[DFT-r2SCAN] monoclinic Ge2BiSbTe4Se [Cm] (remark: doubtful: it includes the strain energy of another functional's geometry): formation energy referenced to the Cm phases of Ge2BiSbTe5 and Ge2BiSbSe5 = -0.314 meV atom⁻¹